Computed values

* La$_{12}$Ni$_5$Zn [Immm]: DFT (r2SCAN) occupation n_3d per Zn atom 10, zinc 3d band centre (filled states only, Fermi level at zero) -6.87 eV
* Ba2InGaN [P21/m]: r²SCAN+rVV10 occupation n_5p per Ba atom 5.9, barium 5p band centre (filled states only, Fermi level at zero) -13.45 eV, occupation n_5s per In atom 1.4, indium 5s band centre (filled states only, Fermi level at zero) -4.89 eV, occupation n_5p per In atom 2.5, indium 5p band centre (filled states only, Fermi level at zero) -1.13 eV
* Sc2Sn3Bi [I41/amd]: DFT (r2SCAN) occupation n_3d per Sc atom 1.9, scandium 3d band centre (filled states only, Fermi level at zero) -1.67 eV, occupation n_5s per Sn atom 1.5, tin 5s band centre (filled states only, Fermi level at zero) -7.23 eV, occupation n_5p per Sn atom 2.8, tin 5p band centre (filled states only, Fermi level at zero) -2.88 eV
* C$_{15}$H$_{13}$BrN$_2$ [P$\bar{1}$]: r²SCAN+rVV10 occupation n_2p per C atom 2.8, occupied C 2p band center relative to the valence band maximum -4.85 eV, occupation n_1s per H atom 0.7, occupied H 1s band center relative to the valence band maximum -5.61 eV, occupation n_2p per N atom 3.5, occupied N 2p band center relative to the valence band maximum -4.39 eV
* CaMnIn$_5$ [P4/mmm]: DFT (r2SCAN) occupation n_3d per Mn atom 5.6, manganese 3d band centre (filled states only, Fermi level at zero) -3.24 eV, occupation n_5s per In atom 1.3, indium 5s band centre (filled states only, Fermi level at zero) -5.39 eV, occupation n_5p per In atom 2.2, indium 5p band centre (filled states only, Fermi level at zero) -2.97 eV
* Ti$_3$WGa$_2$ [P4/mmm]: DFT (r2SCAN) occupation n_4p per Ga atom 2.5, gallium 4p band centre (filled states only, Fermi level at zero) -2.91 eV
* C12H34Cl2N4O2P2Pt [P-1]: r²SCAN+rVV10 occupation n_2p per N atom 3.8, occupied N 2p band center relative to the valence band maximum -5.18 eV, occupation n_1s per H atom 0.6, occupied H 1s band center relative to the valence band maximum -5.16 eV, occupation n_5d per Pt atom 8.8, occupied Pt 5d band center relative to the valence band maximum -1.63 eV
* ZrCoZnAl [F$\bar{4}$3m]: DFT (r2SCAN) occupation n_4d per Zr atom 3.6, zirconium 4d band centre (filled states only, Fermi level at zero) -2.65 eV, occupation n_3d per Co atom 7.9, cobalt 3d band centre (filled states only, Fermi level at zero) -2.14 eV, occupation n_3d per Zn atom 9.9, zinc 3d band centre (filled states only, Fermi level at zero) -8.09 eV
* Tl$_3$Bi$_3$NpS$_8$ [R$\bar{3}$m]: r²SCAN+rVV10 occupation n_6s per Tl atom 1.9, occupied Tl 6s band center relative to the valence band maximum -4.31 eV, occupation n_6p per Tl atom 0.9, occupation n_6s per Bi atom 2.0, occupied Bi 6s band center relative to the valence band maximum -10.02 eV, occupation n_6p per Bi atom 2.1
* Ag$_3$GeI$_2$F$_6$ [C2/m]: DFT (r2SCAN) occupation n_5p per I atom 5.1, iodine 5p band centre (filled states only, Fermi level at zero) -2.17 eV, occupation n_2p per F atom 5.6, fluorine 2p band centre (filled states only, Fermi level at zero) -3.90 eV
* La$_4$YC$_{10}$ [Fmmm]: DFT (r2SCAN) occupation n_2p per C atom 3.0, carbon 2p band centre (filled states only, Fermi level at zero) -4.57 eV
* Cs$_2$KWF$_6$ [R$\bar{3}$m]: r²SCAN+U occupation n_5p per Cs atom 6.0, occupied Cs 5p band center relative to the valence band maximum -8.69 eV, occupation n_3p per K atom 6.0, occupied K 3p band center relative to the valence band maximum -13.19 eV, occupation n_5d per W atom 3.8, occupied W 5d band center relative to the valence band maximum -2.70 eV
* Hf2CoAs2 [P63/mmc]: DFT (r2SCAN) occupation n_4p per As atom 3.8, arsenic 4p band centre (filled states only, Fermi level at zero) -4.65 eV
* FeGaSbO$_6$ [C2/c]: r²SCAN+U occupation n_3d per Fe atom 5.6, occupied Fe 3d band center relative to the valence band maximum -5.83 eV, occupation n_4s per Ga atom 0.5, occupied Ga 4s band center relative to the valence band maximum -5.82 eV, occupation n_4p per Ga atom 0.7, occupied Ga 4p band center relative to the valence band maximum -3.75 eV
* Cs$_2$CO$_3$ [P6$_3$/mmc]: DFT (r2SCAN) occupation n_5p per Cs atom 5.9, occupied Cs 5p band center relative to the valence band maximum -7.56 eV, occupation n_2p per C atom 1.4, occupied C 2p band center relative to the valence band maximum -5.49 eV, occupation n_2p per O atom 4.9, occupied O 2p band center relative to the valence band maximum -2.75 eV
* Zr3Se [I-4]: DFT (r2SCAN) occupation n_4d per Zr atom 3.2, zirconium 4d band centre (filled states only, Fermi level at zero) -1.70 eV, occupation n_4p per Se atom 4.3, selenium 4p band centre (filled states only, Fermi level at zero) -5.76 eV
* Co$_5$Ir [P$\bar{6}$2m]: DFT (r2SCAN) occupation n_3d per Co atom 7.7, cobalt 3d band centre (filled states only, Fermi level at zero) -2.65 eV, occupation n_5d per Ir atom 8.1, iridium 5d band centre (filled states only, Fermi level at zero) -3.59 eV
* Ta$_3$CoAl$_2$C [Fd$\bar{3}$m]: DFT (r2SCAN) occupation n_2p per C atom 3.3, carbon 2p band centre (filled states only, Fermi level at zero) -4.91 eV
* La$_2$Te$_4$O$_{11}$ [C2/c]: DFT (r2SCAN) occupation n_5d per La atom 1.1, occupied La 5d band center relative to the valence band maximum -3.05 eV, occupation n_4f per La atom 0.2, occupied La 4f band center relative to the valence band maximum -2.02 eV, occupation n_5s per Te atom 1.3, occupied Te 5s band center relative to the valence band maximum -8.00 eV
* C$_{16}$H$_{38}$Br$_2$N$_2$O$_2$ [P$\bar{1}$]: r²SCAN+rVV10 occupation n_2p per N atom 2.7, occupied N 2p band center relative to the valence band maximum -6.03 eV, occupation n_4p per Br atom 5.7, occupied Br 4p band center relative to the valence band maximum -0.23 eV
* Zr6As2S [C2/m]: DFT (r2SCAN) occupation n_3p per S atom 4.3, sulfur 3p band centre (filled states only, Fermi level at zero) -6.14 eV
* Ca$_2$MnIr$_4$Si$_3$ [P$\bar{4}$m2]: DFT (r2SCAN) occupation n_3d per Mn atom 5.6, manganese 3d band centre (filled states only, Fermi level at zero) -3.00 eV, occupation n_5d per Ir atom 8.3, iridium 5d band centre (filled states only, Fermi level at zero) -3.34 eV, occupation n_3p per Si atom 3.0, silicon 3p band centre (filled states only, Fermi level at zero) -4.32 eV
* CoW$_3$(PO$_4$)$_6$ [R3]: r²SCAN+U occupation n_2p per O atom 5.0, occupied O 2p band center relative to the valence band maximum -4.78 eV
* K$_3$MgPu$_2$O$_9$ [Cm]: r²SCAN+U occupation n_2p per O atom 4.7, occupied O 2p band center relative to the valence band maximum -2.60 eV
* C4H11N2O6P [P21]: r²SCAN+rVV10 occupation n_2p per C atom 2.3, occupied C 2p band center relative to the valence band maximum -5.16 eV, occupation n_1s per H atom 0.6, occupied H 1s band center relative to the valence band maximum -5.55 eV, occupation n_3p per P atom 1.5, occupied P 3p band center relative to the valence band maximum -5.04 eV
* Pd$_7$Ag$_3$ [C2/m]: DFT (r2SCAN) occupation n_4d per Pd atom 9.4, palladium 4d band centre (filled states only, Fermi level at zero) -2.18 eV, occupation n_4d per Ag atom 9.8, silver 4d band centre (filled states only, Fermi level at zero) -4.20 eV
* La$_4$Ru$_2$In [P1]: DFT (r2SCAN) occupation n_5d per La atom 2.1, lanthanum 5d band centre (filled states only, Fermi level at zero) -1.91 eV, occupation n_4f per La atom 0.2, lanthanum 4f band centre (filled states only, Fermi level at zero) -1.80 eV, occupation n_4d per Ru atom 7.4, ruthenium 4d band centre (filled states only, Fermi level at zero) -2.23 eV
* HfZrTiNi$_2$Pd$_2$As$_4$ [Pm]: DFT (r2SCAN) occupation n_4p per As atom 3.8, arsenic 4p band centre (filled states only, Fermi level at zero) -4.32 eV
* Cu$_5$Au$_5$Al$_2$ [C2/m]: DFT (r2SCAN) occupation n_3d per Cu atom 9.8, copper 3d band centre (filled states only, Fermi level at zero) -2.95 eV, occupation n_5d per Au atom 9.7, gold 5d band centre (filled states only, Fermi level at zero) -5.26 eV, occupation n_3p per Al atom 2.6, aluminum 3p band centre (filled states only, Fermi level at zero) -4.48 eV
* Ba2CaCu2HgO6 [P4/mmm]: r²SCAN+U occupation n_5p per Ba atom 5.9, occupied Ba 5p band center relative to the valence band maximum -11.68 eV, occupation n_3d per Cu atom 9.2, occupied Cu 3d band center relative to the valence band maximum -4.00 eV, occupation n_5d per Hg atom 9.6, occupied Hg 5d band center relative to the valence band maximum -7.80 eV
* PbMg(SO$_4$)$_2$ [C2/m]: DFT (r2SCAN) occupation n_2p per O atom 4.9, occupied O 2p band center relative to the valence band maximum -2.83 eV
* Sc$_4$CoGe$_8$ [Pmm2]: DFT (r2SCAN) occupation n_3d per Sc atom 1.9, scandium 3d band centre (filled states only, Fermi level at zero) -2.00 eV, occupation n_3d per Co atom 8.1, cobalt 3d band centre (filled states only, Fermi level at zero) -1.92 eV, occupation n_4s per Ge atom 1.4, germanium 4s band centre (filled states only, Fermi level at zero) -8.58 eV